orthorhombic hafnium vanadium oxide Hf2V2O9 (space group Cmce), temperature: 300
functional: DFT-HSE06
lattice thermal conductivity in its best direction at 300 K by the Boltzmann equation in HSE06: 4.26 W/(m K)
mean lattice thermal conductivity with one isotope of each element at 300 K by the Boltzmann equation in HSE06: 3.77 W/(m K)
share of the heat-carrying phonons' scattering that is by four-phonon collisions at 300 K by the Boltzmann equation in HSE06: 10.4 %
free path beyond which half of the heat is carried at 300 K by the Boltzmann equation in HSE06: 23.7 nm
lattice thermal conductivity along a at 300 K by the Boltzmann equation in HSE06: 4.26 W/(m K)
lattice thermal conductivity along b at 300 K by the Boltzmann equation in HSE06: 3.66 W/(m K)

hexagonal tungsten beryllium carbide W3Be4C5 (space group P-6m2)
functional: DFT-r2SCAN
remark: only rough, in a semimetal
ratio of the second-greatest to the greatest of the three principal plasma energies: 1